non-crystalline InGaZnO4 formed by cooling at 3 kelvin per picosecond, Ga atom (neighbours O at 1.81, 1.84 and 1.92 Å; H at 1.64 Å; nearest metal Zn at 3.05 Å; 1.64 Å from the defect) at an O vacancy holding two H (charge 0; as two H on metals; the missing O was bonded to 1 In, 1 Ga and 2 Zn; nearest metals Ga at 1.9 Å, Zn at 2.2 Å, In at 2.4 Å, Zn at 2.5 Å and Ga at 3.5 Å); HSE06 ΔSCF on r2SCAN geometries (remark: not checked against measurements; a learned potential made the glass); Ga 2p XPS binding energy shift vs. the mean over Ga atoms in the defect-free film: -0.03 eV